With r2SCAN+rVV10, we obtain for LiRuAs (P4/nmm) an atomic volume of 16 Å3/atom.